Calculated properties

| Compound | Space group | Theory | Result |
|---|---|---|---|
| EuPd2Si2 (europium palladium silicide) | No. 139 | r2SCAN+U | average spin moment ms per Eu site including the moments it induces 7.26 Bohr magnetons |
| AlS | C2/m | r2SCAN+rVV10 shifted to the HSE06 gap | long-wavelength index of refraction 2.30; high-frequency dielectric constant ε∞ 5.29; optical constant n at 589 nm 2.41; long-wavelength Δn 0.108; double refraction for 589 nm light 0.129; photon energy at which the direct absorption coefficient reaches 1 μm⁻¹ 3.66 eV |